DFT results

## near-interface N_O in an a-HfO₂/a-In₃GaZn₂O₈ stack, 6.4 Å from interface 1 in a-In₃GaZn₂O₈, coordinated by 1 Ga, 2 In and 1 Zn
DFT (r2SCAN) results
remark: one site in one model; the glass itself may hold the carrier; includes a wider rearrangement of the stack; not converged with the cell's size; its depth differs with its charge; the same calculation in HSE06 missed its lab check
transition level above valence band of amorphous In3GaZn2O8 (+5/+4): 0.27 eV
transition level above valence band of amorphous In3GaZn2O8 (+4/+2): 0.41 eV

## oxygen interstitial near the heterointerface of an amorphous Al₂O₃ film on amorphous In₃GaZn₂O₈, 2.9 Å from interface 2 inside amorphous Al₂O₃, coordinated by 2 Al + 1 In in the +2 charge state and by 2 Al + 1 Zn in the -2 state
hybrid DFT (HSE06) results
remark: one site in one model; includes a wider rearrangement of the stack; the defect moves or rebonds away from this site; its depth differs with its charge; this method missed its lab check
transition level above valence band of amorphous In3GaZn2O8 (+2/+1): 0.69 eV
transition level below conduction band of amorphous In3GaZn2O8 (+2/+1): 1.58 eV
transition level above valence band of amorphous Al2O3 (+2/+1): 1.16 eV
transition level below conduction band of amorphous Al2O3 (+2/+1): 4.28 eV